First-principles data

Q: What does r2SCAN give for the (101) facet of V<sub>3</sub>Mo<sub>2</sub>Pd (P4/mmm, #123) (8.7 Å thin film)?
A: The surface energy is 2.49 J/m2.

Q: What does HSE06+D3(BJ) give for Se<sub>3</sub>S (P1, #1)?
A: The hole mass (harmonic mean over directions) is 0.781 m_e.